Simulation summary

When ScSeCl [Pmmn, #59] is calculated with HSE06+D3, the calculated band gap is 2.38 eV.